DFT results

DD-RSH-CAM run on HZO (Cmmm), point defect P_{i} finished: nearest-neighbor P-O distance (charge state +5) = 1.53 Å, nearest-neighbor P-O distance (charge state +3) = 1.58 Å, nearest-neighbor P-O distance (charge state -1) = 1.81 Å, nearest-neighbor P-Hf distance (charge state -3) = 2.52 Å, nearest-neighbor P-Hf distance (charge state -4) = 2.51 Å, nearest-neighbor P-Hf distance (charge state -5) = 2.47 Å
DD-RSH-CAM run on indium gallium zinc oxide (R3m), point defect P_{In} (remark: this charge state isn't settled) finished: nearest-neighbor P-O distance (charge state +2) = 1.76 Å, off-center displacement of P (charge state +2) = 0.01 Å, nearest-neighbor P-O distance (charge state +1) = 1.76 Å, off-center displacement of P (charge state +1) = 0.01 Å